[DFT-PBEsol] monoclinic Co2 Ni2 Ru3 [C2/m, #12]: magnetic moment = 0.4 Bohr magnetons per atom